charge-compensated Mg-doped tetragonal Hf₀.₇₅Zr₀.₂₅O₂ (P42/nmc) with Mg on 6.25% of cation sites and vacancies on 3.12% of O sites, stress-free, one quasi-random Hf23Zr7Mg2O62 cell; r2SCAN+rVV10 (remark: not checked against measurements; the tetragonal cell is distorted, and is tetragonal only on average); BH: 182 GPa; Hill shear modulus, GH: 78 GPa
pre-reaction complex of the gas-phase ligand exchange Al(C₂H₅)(CH₃)Cl + Zn(C₂H₅)₂ → Al(C₂H₅)₂Cl + Zn(C₂H₅)(CH₃), singlet; r2SCAN-D4//ωB97X-D3(BJ) (remark: not checked against measurements); relative enthalpy at 298 K (vs. separated reactants): -75.9 kJ/mol